In5GaAs5Sb in Cm, neutral Li interstitial, 36-atom cell, chemical potentials of the pure elements / PET-OMAD-S+D3(BJ) (machine-learned potential) / ΔE_f: -0.93 eV